Computed values

ZnSnP4O12 in C2/c was studied in r2SCAN, where its bulk modulus equals 44 GPa. Within r2SCAN+rVV10, Pt2LuB in P6222, No. 180 is found to have a formation energy of -1.06 eV/atom. Ta2Mn4O9 in P-3c1, No. 165 was studied in r2SCAN+U, where its density equals 6.84 g/cm³ and its energy above competing phases equals -15 meV/atom. In experiments on Ta2Mn4O9 (P-3c1), the density is 6.81 g/cm³ (hexagonal, Mn4Nb2O9 type, X-ray density). Interstitial Be in LaNi2ZnAl4 in Immm was studied in r2SCAN, where its binding energy of one added Be atom equals -0.82 eV, its volume that one added Be atom takes up equals 16.7 Å³ and its change of the cell's net moment with one Be atom added equals 0.00 μB. Within r2SCAN, the Ta8BiLa7O8N16(110) surface in Fmm2, No. 42 is found to have a surface energy of 1.79 J/m2. Within r2SCAN, interstitial H in CoRh18Zn10B8 in P4/mbm is found to have a binding energy of one added H atom of -0.24 eV, a volume that one added H atom takes up of 3.4 Å³ and a change of the cell's net moment with one H atom added of 0.10 μB. Within G0W0@r2SCAN, Al2BeSiN4 in Pc, No. 7 (start: r²SCAN) is found to have a least direct gap by G0W0 from r2SCAN of 7.31 eV and an excess of the least direct gap over the band gap by G0W0 from r2SCAN of 0.02 eV. ZrScSb in I4/mmm, No. 139 was studied in r2SCAN, where its net magnetic moment equals 0.00 μB/atom. Neutral V_Sb in ScSbTe3 in P21/m, No. 11 (antimony chemical potential at its upper limit) was studied in r2SCAN+rVV10, where its formation energy equals 1.00 eV. Within r2SCAN+U, MnLi2F4 in C2/c, No. 15 is found to have a formation energy of -3.05 eV/atom. Within r2SCAN, the (10-3) surface of Ba2ZnGa in P21/m is found to have a work function of 2.78 eV. Within G0W0@r2SCAN (with r2SCAN's spin-orbit coupling added), Bi3SbS6 in P21/m is found to have a calculated least direct gap by G0W0 with spin-orbit coupling of 1.60 eV and a calculated excess of the least direct gap over the band gap by G0W0 with spin-orbit coupling of 0.05 eV. Within r2SCAN, the Re2TaTi6(001) surface in C2/m, No. 12 is found to have a surface energy of 1.95 J/m2. Ga2Ba6O in P21/c, No. 14 was studied in r2SCAN, where its volume equals 38.6 Å³/atom. Within r2SCAN, Al3InSb4 in P-43m, No. 215 is found to have a net magnetic moment of 0.00 μB/atom. Within r2SCAN, CuInSeS in I212121 is found to have a density of 5.27 g/cm³, an energy above competing phases of 5 meV/atom and a cohesive energy of 3.54 eV/atom.